## adsorbed Mo monomer on compressively strained Ir(111) (1.5%, biaxial)
r2SCAN+rVV10 results
distance to the nearest Ir atom (at its lowest site): 2.35 Å
height above the clean surface's outermost atom (at its lowest site): 1.81 Å
Bader charge (at its lowest site): 0.83 e
magnitude of its Hirshfeld spin moment (at its lowest site): 0.00 μB
energy in the hcp hollow less that in the fcc hollow: -0.173 eV